{"formula": "clean β-Si3N4(10-10) slab", "case": "surface N atom (bonded to 3 Si; 2.0 Å below the adsorbate-free surface's top heavy atom; one of 2 alike) beside intact adsorbed CO, coverage 0.76 × 10¹⁴ cm⁻²", "xc": "r2SCAN+rVV10", "remark": "a bond of the surface opens", "minimum N–Si bond length [Å]": 1.74, "largest bond length d(N–Si) [Å]": 1.76}